First-principles data

With HSE06 with spin–orbit coupling, we obtain for electrons in the conduction band of alpha-SrGe(PO4)2 a maximum PF/τ at room temperature of 5.0 ×10¹⁰ W/(m K² s), a maximum PF/τ at 600 K of 15 ×10¹⁰ W/(m K² s) and a maximum PF/τ at 900 K of 25 ×10¹⁰ W/(m K² s).
Calculations on electrons in the conduction band of sodium platinum fluoride Na2PtF6 in P321 with HSE06 with spin–orbit coupling (remark: The electrons are so heavy that they may hop rather than move in bands, which the calculation assumes) yield a Seebeck coefficient α for a doping density of 1e+18/cm³ at room temperature of -847 μV/K, a Seebeck coefficient α for a doping density of 1e+19/cm³ at room temperature of -648 μV/K, a Seebeck coefficient α for a doping density of 1e+20/cm³ at room temperature of -450 μV/K and a Seebeck coefficient α for a doping density of 1e+21/cm³ at room temperature of -252 μV/K.
Calculations on the strontium zinc vanadium fluoride SrZnVF6 in P312 with r²SCAN+U yield a Sr root mean square displacement (1D RMSD) at 0 K of 0.042 angstrom, a Zn root mean square displacement (1D RMSD) at 0 K of 0.044 angstrom, a V root mean square displacement (1D RMSD) at 0 K of 0.044 angstrom and a F root mean square displacement (1D RMSD) at 0 K of 0.068 angstrom.
Calculations on the strontium magnesium copper phosphide Sr3Mg2Cu2P4 in P-3m1 (600 K) with r²SCAN yield a κL along a of 2.3 W/(m·K), a lattice thermal conductivity along the b axis of 2.3 W/(m·K) and a phonon thermal conductivity parallel to c of 1.6 W/(m·K).
With r²SCAN, we obtain for BiSc(BO3)2 in R-3 a V/N of 11.4 Å³ per atom.
With HSE06 with spin–orbit coupling, we obtain for holes in AlSiSe in R-3m a Seebeck coefficient α for a doping density of 1e+18/cm³ at room temperature of 472 μV/K, a Seebeck coefficient α for a doping density of 1e+19/cm³ at room temperature of 277 μV/K, a Seebeck coefficient α for a doping density of 1e+20/cm³ at room temperature of 105 μV/K and a Seebeck coefficient α for a doping density of 1e+21/cm³ at room temperature of 37 μV/K.
Calculations on Ba3OTe2 in Pnma with r²SCAN+rVV10 yield a u_rms(Ba) along a at 298 K of 0.114 angstrom, a root mean square displacement (RMSD) of Ba along the crystallographic b axis at 298 K of 0.111 angstrom, a Ba c-axis RMS displacement at 298 K of 0.111 angstrom, a u_rms(O) along a at 298 K of 0.116 angstrom, a root mean square displacement (RMSD) of O along the crystallographic b axis at 298 K of 0.121 angstrom and an O c-axis RMS displacement at 298 K of 0.115 angstrom.
Calculations on the calcium hafnium zirconium nitride Ca3Hf2ZrN6 in C2/m with r²SCAN (remark: without LO-TO splitting) yield a maximum zone-center phonon frequency (no LO-TO splitting) of 627 cm⁻¹.